Computed values

TaN(11-20) (P-6m2)/Ag(111) (Fm-3m) stack, fit 2 by r²SCAN+rVV10 → interfacial work of separation 2.34 J/m², shortest film–substrate distance 2.87 angstrom, contact potential difference 0.0838 eV